Simulation summary

With rigid-ion Morse (force field), we obtain for Ca₃ZnO₄ in Pm3̄m, No. 221 (remark: doubtful: the cell and its end members may not have kept one structure) an energy of mixing from CaO and ZnO in the Fm-3m structure of 124.2 meV/atom.